We ran HSE06 on r2SCAN geometries on a Zn atom (neighbours O at 1.88, 1.92, 2.06 and 2.08 Å; nearest metal Zn at 3.03 Å; 2.51 Å from the defect) at interstitial H (charge +1; as a hydroxyl; nearest metals Zn at 2.5 Å, Ga at 2.5 Å, In at 2.6 Å, In at 3.4 Å and In at 3.4 Å) in amorphous InGaZnO4 (remark: such values missed their lab check; a learned potential made the glass) and found that its quadrupole coupling C_Q of ⁶⁷Zn is -31.1 MHz and its field-gradient asymmetry η is 0.53.